Computed values

Crystal  System  Method  Remark  Result
amorphous In-Zn-O with In:Zn = 1:1  Zn atom (bonded to 5 O; to 4 O without the defect; 3.12 Å from the defect) at an O vacancy holding one H (charge -1; as H on metal; the missing O was bonded to 3 In and 1 Zn; nearest metals In at 1.7 Å, In at 2.3 Å, In at 2.5 Å, In at 2.5 Å and Zn at 3.5 Å)  LAK on r2SCAN geometries  such values missed their lab check; a learned potential made the glass; it may ionize in a larger cell; metals trap two of the electrons, and in HSE06 such forms are almost never as stable as charge +1  ⁶⁷Zn quadrupolar coupling constant C_Q -18.8 MHz
amorphous Ga-Zn-O with Ga:Zn = 5:1  Zn atom (bonded to 4 O at 1.94 to 2.04 Å), pristine structure from quench run 2  DFT (r2SCAN)  such values missed their lab check; a learned potential made the glass  ⁶⁷Zn quadrupolar coupling constant C_Q -16.3 MHz; EFG asymmetry parameter η 0.87
amorphous mixed oxide of indium, gallium and zinc in the atomic proportions 2:1:2  Zn atom (bonded to 5 O at 1.95 to 2.18 Å), pristine structure from quench run 2  LAK on r2SCAN geometries  such values missed their lab check; a learned potential made the glass  ⁶⁷Zn quadrupolar coupling constant C_Q 6.6 MHz
amorphous mixed oxide of indium, gallium and zinc in the atomic proportions 3:1:2  Zn atom (bonded to 4 O; 3.57 Å from the defect) at an O vacancy holding one H (charge +1; as H on metal; the missing O was bonded to 3 In and 1 Ga; nearest metals In at 2.0 Å, In at 2.2 Å, In at 2.3 Å, Ga at 2.8 Å and Zn at 3.2 Å)  DFT (r2SCAN)  such values missed their lab check; a learned potential made the glass  ⁶⁷Zn quadrupolar coupling constant C_Q -12.8 MHz; EFG asymmetry parameter η 0.80
amorphous-phase InGaZnO4  Zn atom (bonded to 4 O; 3.31 Å from the defect) at an O vacancy (charge +2; the missing O was bonded to 2 In and 2 Ga; nearest metals Ga at 2.2 Å, In at 2.3 Å, Ga at 2.3 Å, In at 2.7 Å and Zn at 3.0 Å)  LAK on r2SCAN geometries  such values missed their lab check; a learned potential made the glass; includes a lasting rearrangement of the glass  ⁶⁷Zn quadrupolar coupling constant C_Q -15.0 MHz
amorphous Ga-Zn-O with Ga:Zn = 1:1  Zn atom (bonded to 4 O at 1.95 to 2.11 Å), pristine structure from quench run 2  LAK on r2SCAN geometries  such values missed their lab check; a learned potential made the glass  ⁶⁷Zn quadrupolar coupling constant C_Q -22.8 MHz
amorphous mixed oxide of indium, gallium and zinc in the atomic proportions 1:3:6  Zn atom (bonded to 4 O; 3.59 Å from the defect) at an O vacancy holding two H (charge 0; as two H on metals; the missing O was bonded to 1 Ga and 3 Zn; nearest metals Zn at 2.0 Å, Zn at 2.1 Å, Ga at 2.6 Å, Zn at 2.8 Å and Zn at 3.3 Å)  LAK on r2SCAN geometries  such values missed their lab check; a learned potential made the glass  ⁶⁷Zn quadrupolar coupling constant C_Q 26.9 MHz
amorphous mixed oxide of indium, gallium and zinc in the atomic proportions 3:1:1  Zn atom (bonded to 5 O; 2.28 Å from the defect) at interstitial H (charge -1; as a hydroxyl; nearest metals Zn at 2.3 Å, Zn at 2.4 Å, Ga at 2.5 Å, Ga at 2.6 Å and In at 2.6 Å)  LAK on r2SCAN geometries  such values missed their lab check; a learned potential made the glass; it may ionize in a larger cell; metals trap two of the electrons, and in HSE06 such forms are almost never as stable as charge +1  ⁶⁷Zn quadrupolar coupling constant C_Q -14.1 MHz
amorphous In-Zn-O with In:Zn = 1:3  Zn atom (bonded to 4 O; to 5 O without the defect; 3.37 Å from the defect) at interstitial H (charge +1; as a hydroxyl; nearest metals Zn at 2.2 Å, Zn at 2.3 Å, In at 2.7 Å, In at 2.8 Å and Zn at 2.9 Å)  DFT (r2SCAN)  such values missed their lab check; a learned potential made the glass  ⁶⁷Zn quadrupolar coupling constant C_Q -28.0 MHz; EFG asymmetry parameter η 0.69
amorphous mixed oxide of indium, gallium and zinc in the atomic proportions 1:3:2  Zn atom (bonded to 5 O; 3.10 Å from the defect) at an O vacancy (charge +2; the missing O was bonded to 1 In, 1 Ga and 1 Zn; nearest metals Zn at 2.4 Å, In at 2.5 Å, Ga at 2.8 Å, Zn at 3.1 Å and Zn at 3.3 Å)  LAK on r2SCAN geometries  such values missed their lab check; a learned potential made the glass  ⁶⁷Zn quadrupolar coupling constant C_Q 24.2 MHz
amorphous mixed oxide of indium, gallium and zinc in the atomic proportions 1:1:4  Zn atom (bonded to 4 O; 3.77 Å from the defect) at an O vacancy holding one H (charge +1; as H on metal; the missing O was bonded to 4 Zn; nearest metals Zn at 2.0 Å, Zn at 2.0 Å, Zn at 2.0 Å, Zn at 3.0 Å and Zn at 3.4 Å)  LAK on r2SCAN geometries  such values missed their lab check; a learned potential made the glass  ⁶⁷Zn quadrupolar coupling constant C_Q 20.6 MHz
amorphous In-Ga-Zn oxide (In:Ga:Zn = 2:3:1)  Zn atom (bonded to 4 O; 3.14 Å from the defect) at an O vacancy holding two H (charge 0; as two H on metals; the missing O was bonded to 1 In and 2 Ga; nearest metals Ga at 1.8 Å, In at 2.1 Å, Ga at 2.5 Å, Zn at 3.3 Å and Ga at 3.4 Å)  DFT (r2SCAN)  such values missed their lab check; a learned potential made the glass  ⁶⁷Zn quadrupolar coupling constant C_Q 16.0 MHz; EFG asymmetry parameter η 0.72
amorphous In-Ga-Zn oxide (In:Ga:Zn = 5:1:3)  Zn atom (bonded to 4 O; 3.25 Å from the defect) at an O vacancy holding two H (charge +2; as one H on metal and a hydroxyl; the missing O was bonded to 2 In and 1 Zn; nearest metals In at 2.0 Å, In at 2.1 Å, Zn at 2.3 Å, In at 3.2 Å and Zn at 3.3 Å)  LAK on r2SCAN geometries  such values missed their lab check; a learned potential made the glass  ⁶⁷Zn quadrupolar coupling constant C_Q -18.1 MHz
amorphous mixed oxide of indium, gallium and zinc in the atomic proportions 3:2:1  Zn atom (bonded to 4 O and 1 H; to 5 O without the defect; 1.99 Å from the defect) at an O vacancy holding one H (charge -1; as H on metal; the missing O was bonded to 2 In and 1 Zn; nearest metals In at 2.0 Å, Zn at 2.3 Å, In at 2.5 Å, Ga at 2.8 Å and Ga at 3.4 Å)  LAK on r2SCAN geometries  such values missed their lab check; a learned potential made the glass; it may ionize in a larger cell; metals trap two of the electrons, and in HSE06 such forms are almost never as stable as charge +1  ⁶⁷Zn quadrupolar coupling constant C_Q 22.4 MHz
amorphous Ga-Zn-O with Ga:Zn = 1:2  Zn atom (bonded to 4 O; 3.02 Å from the defect) at an O vacancy holding two H (charge 0; as two H on metals; the missing O was bonded to 1 Ga and 3 Zn; nearest metals Zn at 1.6 Å, Ga at 1.9 Å, Zn at 1.9 Å, Zn at 3.0 Å and Zn at 3.2 Å)  LAK on r2SCAN geometries  such values missed their lab check; a learned potential made the glass  ⁶⁷Zn quadrupolar coupling constant C_Q -26.8 MHz
amorphous In-Ga-Zn oxide (In:Ga:Zn = 1:1:2)  Zn atom (bonded to 4 O at 1.93 to 2.11 Å) (the higher in coupling of 2 such), defect-free, quenched sample 4  r2SCAN with semicore states  such values missed their lab check; a learned potential made the glass; the sign means little, as η is near 1  ⁶⁷Zn quadrupolar coupling constant C_Q -18.4 MHz